Compound	System	Method	Remark	Result
amorphous HfO2 with 6.7 × 10¹⁴ F atoms/cm²	reaction F* + Hf(MeCp)2Me(OMe) → Me* + Hf(MeCp)2F(OMe) (Hf(MeCp)2Me(OMe) = methoxo(methyl)bis(methylcyclopentadienyl)hafnium), in-plane cell area 1.19 nm², pressure of the gas 10 Pa	transition-state theory on rev-vdW-DF2//r2SCAN+rVV10	this method missed its lab check on sticking probabilities; a lower path may exist; one patch of a glass that a learned potential made; the slab has a lower form; with estimated vibrations	log10 of the site-normalized net reaction rate in s⁻¹ at 150 °C, with competing channels neglected -3.5; log10 of the site-normalized net reaction rate in s⁻¹ at 250 °C, with competing channels neglected -2.6; log10 of the site-normalized net reaction rate in s⁻¹ at 350 °C, with competing channels neglected -2.6; log10 of the site-normalized net reaction rate in s⁻¹ at 450 °C, with competing channels neglected -2.5
TiN(111), with a full layer of O in the places of the next N, and H on one O in three, carrying the product of O-H* + MoCp2H2 → O-MoH(C5H5)2* + H2	reaction MoH(C5H5)2* + H2 → MoH2(C5H5)* + CpH, in-plane cell area 0.93 nm², pressure of the gas 10 Pa	transition-state theory on r2SCAN+rVV10	not checked against measurements; from a constrained structure, not a true saddle; the precursor's own reaction is doubtful; the reference surface relaxed to a lower form; with estimated vibrations	log10 of the site-normalized net reaction rate in s⁻¹ at 150 °C, with competing channels neglected -10.4; log10 of the site-normalized net reaction rate in s⁻¹ at 250 °C, with competing channels neglected -7.9; log10 of the site-normalized net reaction rate in s⁻¹ at 350 °C, with competing channels neglected -6.2; log10 of the site-normalized net reaction rate in s⁻¹ at 450 °C, with competing channels neglected -4.9
a-SiO2 with a surface OH coverage of 4.1 per nm²	reaction O-H* + Ru(acac)3 → O-Ru(acac)2* + Hacac (Ru(acac)3 = tris(acetylacetonato)ruthenium) at a full inhibitor layer of bis(dimethylamino)dimethylsilane (bound by SiMe2(NMe2)2 + H* → SiC4H12N* + C2H7N; 2.1 per nm²), less one molecule per cell,, in-plane cell area 1.45 nm², pressure of the gas 10 Pa	transition-state theory on rev-vdW-DF2//r2SCAN+rVV10	not checked against measurements; one patch of a glass that a learned potential made; the reference layer relaxed to a lower form; the slab has a lower form; with estimated vibrations	log10 of the site-normalized net reaction rate in s⁻¹ at 150 °C, with competing channels neglected -8.7
Ru(0001) (clean surface)	reaction [C8H17O3P]H* + RuO4 → [C8H17O3P]ORuO2(OH)* at a full inhibitor layer of octylphosphonic acid (bound by OctPO3H2 → PC8H18O3* + ½ H2; 5.7 per nm²), in-plane cell area 1.57 nm², pressure of the gas 10 Pa	transition-state theory on optB88-vdW//r2SCAN+rVV10	not checked against measurements; with estimated vibrations	log10 of the site-normalized net reaction rate in s⁻¹ at 150 °C, with competing channels neglected -6.6; log10 of the site-normalized net reaction rate in s⁻¹ at 250 °C, with competing channels neglected -5.4; log10 of the site-normalized net reaction rate in s⁻¹ at 350 °C, with competing channels neglected -4.7